Computed values

We ran PBEsol on HSE06 geometries on Ga-site Hg (Hg_Ga) in alpha-gallium(III) nitride (charge 0, spin 1/2, about Cs symmetry, nucleus: Ga with 4 N at 1.94 to 1.95 Å, 3.51 Å from the atom with the most spin) and found that its nuclear quadrupole coupling constant (NQCC) of gallium-69 is 1.56 MHz and its net spin within the atom's Voronoi cell is -0.001 electrons.